DFT results

## V2WO8 (vanadium tungsten oxide) [No. 1], P1 atomic arrangement with 75% mixed pairs
r²SCANh results
remark: doubtful: it includes the strain energy of another functional's geometry
relative energy vs. the Cm ordering with 20% heteroatomic pairs: 8.045 meV/atom